First-principles data

Within r2SCAN, Fr2PtH6 in Fm-3m is found to have a field gradient Vzz (Fr) of 0.00 ×10²¹ V/m², a field gradient Vzz (Pt) of 0.00 ×10²¹ V/m², a field gradient Vzz (H) of 1.30 ×10²¹ V/m², a field gradient's asymmetry (H) of 0.00, a quadrupole coupling size (H) of 0.090 MHz and a highest NQR line (H) of 0.068 MHz. Within r2SCAN, Ni1 Si2 Tb3 in Pnma is found to have a field gradient Vzz (Ni) of 7.93 ×10²¹ V/m², a field gradient's asymmetry (Ni) of 0.45, a quadrupole coupling size (Ni) of 31.1 MHz and a highest NQR line (Ni) of 16.0 MHz. RbTlMgCl4 in P21/m was studied in r2SCAN+rVV10, where its field gradient Vzz (Rb) equals -2.18 ×10²¹ V/m², its field gradient's asymmetry (Rb) equals 0.08, its quadrupole coupling size (Rb) equals 7.02 MHz, its highest NQR line (Rb) equals 3.52 MHz, its field gradient Vzz (Tl) equals -9.13 ×10²¹ V/m² and its field gradient's asymmetry (Tl) equals 0.59. W2Mo in C2/m was studied in r2SCAN, where its field gradient Vzz (Mo) equals 0.93 ×10²¹ V/m², its field gradient's asymmetry (Mo) equals 0.02, its quadrupole coupling size (Mo) equals 0.493 MHz and its highest NQR line (Mo) equals 0.148 MHz. Within r2SCAN+rVV10, Cl5 Cs2 Cu1 Pb1 in Cmc2₁ is found to have a field gradient Vzz (Pb) of -7.39 ×10²¹ V/m², a field gradient's asymmetry (Pb) of 0.63, a field gradient Vzz (Cu) of 11.6 ×10²¹ V/m², a field gradient's asymmetry (Cu) of 0.16, a quadrupole coupling size (Cu) of 61.9 MHz and a highest NQR line (Cu) of 31.1 MHz. F1 Ge1 Se1 in C2/m was studied in r2SCAN+rVV10, where its field gradient Vzz (Ge) equals 6.30 ×10²¹ V/m², its field gradient's asymmetry (Ge) equals 0.95, its quadrupole coupling size (Ge) equals 29.8 MHz, its highest NQR line (Ge) equals 4.59 MHz, its field gradient Vzz (Se) equals -43.2 ×10²¹ V/m² and its field gradient's asymmetry (Se) equals 0.37. Within r2SCAN, Nb2V2W3 in C2/m is found to have a field gradient Vzz (Nb) of -2.73 ×10²¹ V/m², a field gradient's asymmetry (Nb) of 0.01, a quadrupole coupling size (Nb) of 21.1 MHz, a highest NQR line (Nb) of 3.52 MHz, a field gradient Vzz (V) of -0.29 ×10²¹ V/m² and a field gradient's asymmetry (V) of 0.29. Within r2SCAN+rVV10, Zn(NO3)2·2H2O in P21/c is found to have a field gradient Vzz (Zn) of -6.10 ×10²¹ V/m², a field gradient's asymmetry (Zn) of 0.10, a quadrupole coupling size (Zn) of 18.0 MHz, a highest NQR line (Zn) of 5.39 MHz, a field gradient Vzz (N) of 0.94 ×10²¹ V/m² and a field gradient's asymmetry (N) of 0.53. Within r2SCAN, Au1 Mg1 Zn4 in Cmcm is found to have a field gradient Vzz (Mg) of -1.06 ×10²¹ V/m², a field gradient's asymmetry (Mg) of 0.98, a quadrupole coupling size (Mg) of 5.08 MHz and a highest NQR line (Mg) of 1.35 MHz. Al2 Nb3 in P4/mbm was studied in r2SCAN, where its field gradient Vzz (Al) equals 1.06 ×10²¹ V/m², its field gradient's asymmetry (Al) equals 0.54, its quadrupole coupling size (Al) equals 3.77 MHz and its highest NQR line (Al) equals 1.08 MHz. Within r2SCAN, Pd1 S8 Ti4 in F4̄3m is found to have a field gradient Vzz (Pd) of 0.00 ×10²¹ V/m², a field gradient Vzz (Ti) of 0.33 ×10²¹ V/m², a field gradient's asymmetry (Ti) of 0.00, a quadrupole coupling size (Ti) of 1.98 MHz and a highest NQR line (Ti) of 0.425 MHz. Within r2SCAN, B1 Ge2 La2 Ru2 in C2/m is found to have a field gradient Vzz (La) of 2.99 ×10²¹ V/m², a field gradient's asymmetry (La) of 0.66, a quadrupole coupling size (La) of 14.9 MHz, a highest NQR line (La) of 3.04 MHz, a field gradient Vzz (Ru) of 2.44 ×10²¹ V/m² and a field gradient's asymmetry (Ru) of 0.52. Within r2SCAN+rVV10, Ba1 Br1 Te1 Tl1 in R3̄m is found to have a field gradient Vzz (Tl) of 0.73 ×10²¹ V/m², a field gradient's asymmetry (Tl) of 0.00, a field gradient Vzz (Ba) of 3.24 ×10²¹ V/m², a field gradient's asymmetry (Ba) of 0.00, a quadrupole coupling size (Ba) of 18.5 MHz and a highest NQR line (Ba) of 9.25 MHz. Within r2SCAN, TiMn2GaC2 in P63/mmc is found to have a field gradient Vzz (Ti) of 1.16 ×10²¹ V/m², a field gradient's asymmetry (Ti) of 0.00, a quadrupole coupling size (Ti) of 6.90 MHz, a highest NQR line (Ti) of 1.48 MHz, a field gradient Vzz (Mn) of -1.31 ×10²¹ V/m² and a field gradient's asymmetry (Mn) of 0.00. Ba3LaFe2O9 in P-3m1 was studied in r2SCAN+U, where its field gradient Vzz (La) equals -4.79 ×10²¹ V/m², its field gradient's asymmetry (La) equals 0.00, its quadrupole coupling size (La) equals 23.9 MHz, its highest NQR line (La) equals 5.12 MHz, its field gradient Vzz (Fe) equals 0.69 ×10²¹ V/m² and its field gradient's asymmetry (Fe) equals 0.00. Within r2SCAN, Ba1 F6 Na1 Sc1 in P3̄1c is found to have a field gradient Vzz (Na) of 0.45 ×10²¹ V/m², a field gradient's asymmetry (Na) of 0.00, a quadrupole coupling size (Na) of 1.14 MHz, a highest NQR line (Na) of 0.570 MHz, a field gradient Vzz (Ba) of -2.82 ×10²¹ V/m² and a field gradient's asymmetry (Ba) of 0.00. Within r2SCAN+U, Li2CdNpF8 in I-4 is found to have a field gradient Vzz (Cd) of -2.23 ×10²¹ V/m² and a field gradient's asymmetry (Cd) of 0.00. Ag2 In2 Sr1 in C2/m was studied in r2SCAN, where its field gradient Vzz (Sr) equals -2.11 ×10²¹ V/m², its field gradient's asymmetry (Sr) equals 0.12, its quadrupole coupling size (Sr) equals 15.5 MHz, its highest NQR line (Sr) equals 2.59 MHz, its field gradient Vzz (Ag) equals 6.78 ×10²¹ V/m² and its field gradient's asymmetry (Ag) equals 0.58. Sr4InGa3 in Pmm2 was studied in r2SCAN, where its field gradient Vzz (In) equals 4.51 ×10²¹ V/m², its field gradient's asymmetry (In) equals 0.36, its quadrupole coupling size (In) equals 84.2 MHz and its highest NQR line (In) equals 13.9 MHz. In8 Mg2 Pd1 in P4/mmm was studied in r2SCAN, where its field gradient Vzz (Mg) equals 0.36 ×10²¹ V/m², its field gradient's asymmetry (Mg) equals 0.00, its quadrupole coupling size (Mg) equals 1.72 MHz, its highest NQR line (Mg) equals 0.515 MHz, its field gradient Vzz (Pd) equals 0.21 ×10²¹ V/m² and its field gradient's asymmetry (Pd) equals 0.00. Within r2SCAN, Ge2 Mn1 Rh4 in R3̄m is found to have a field gradient Vzz (Mn) of 0.16 ×10²¹ V/m², a field gradient's asymmetry (Mn) of 0.00, a quadrupole coupling size (Mn) of 1.29 MHz, a highest NQR line (Mn) of 0.388 MHz, a field gradient Vzz (Ge) of 0.97 ×10²¹ V/m² and a field gradient's asymmetry (Ge) of 0.00. Within r2SCAN+U, Ca2 Cu1 O6 Ru1 in P2₁/c is found to have a field gradient Vzz (Ca) of -2.09 ×10²¹ V/m², a field gradient's asymmetry (Ca) of 0.20, a quadrupole coupling size (Ca) of 2.07 MHz, a highest NQR line (Ca) of 0.441 MHz, a field gradient Vzz (Cu) of -2.01 ×10²¹ V/m² and a field gradient's asymmetry (Cu) of 0.95. Within r2SCAN, CmZn₃As₃ in R3̄ is found to have a field gradient Vzz (Zn) of -1.27 ×10²¹ V/m², a field gradient's asymmetry (Zn) of 0.95, a quadrupole coupling size (Zn) of 3.76 MHz, a highest NQR line (Zn) of 1.00 MHz, a field gradient Vzz (As) of 3.97 ×10²¹ V/m² and a field gradient's asymmetry (As) of 0.48. Ba1 Cu1 Rh2 in R3̄m was studied in r2SCAN, where its field gradient Vzz (Cu) equals 0.85 ×10²¹ V/m², its field gradient's asymmetry (Cu) equals 0.00, its quadrupole coupling size (Cu) equals 4.51 MHz and its highest NQR line (Cu) equals 2.25 MHz.